Computed values

reaction Ta(Cp)* → Ta(cyclo[CCHCHCHCH])* + H* on Si-terminated TaSi2(10-12) precovered with 11.8 Si per nm², periodic surface cell of 1.53 square nanometres
functional: rev-vdW-DF2
remark: this method puts whole depositions too far uphill
reaction energy (each species adsorbed separately): 0.28 eV

HfC (Fm-3m), Li interstitial migration
functional: PBEsol on r2SCAN geometries
remark: not checked against measurements
migration barrier (in all three dimensions): 1.61 eV
solution energy at the highest saddle (against bulk Li): 5.24 eV

CuAu-type In0.5Ga0.5As, V_As–Zn_Ga, In and Ga in alternate (001) planes (the real alloy is mostly random), charge 0, atom: As with 1 Zn at 2.39 Å, 1 Ga at 2.45 Å and 2 In at 2.61 Å, 2.4 Å from the defect
functional: HSE06 ΔSCF on r2SCAN geometries
remark: such values missed their lab check; one k-point can split like atoms by about 0.3 eV
core-level As 3d binding-energy shift (relative to the perfect crystal): -0.26 eV

the aqueous cleavage of the Si-F bond of Si(OH)3-F by acid hydrolysis with H3O⁺, no further explicit waters, etchant at 1 mol/L, associative path
functional: LC-ωPBE-D3(BJ)/SMD//B3LYP-D4
remark: this method missed its lab check; with so few waters the separated reactants lie too high, so the etchant seems too reactive
Gibbs energy of the reactant complex relative to the separated reactants (25 °C): 3.6 kJ/mol
Gibbs energy of the first transition state relative to the separated reactants (Si-O forms and H transfer, 25 °C): 54.0 kJ/mol
Gibbs energy of the intermediate relative to the separated reactants (adduct, 25 °C): 28.8 kJ/mol
Gibbs energy of the second transition state relative to the separated reactants (Si-F breaks and H transfer, 25 °C): 136.3 kJ/mol
Gibbs energy of the product complex relative to the separated reactants (25 °C): 81.4 kJ/mol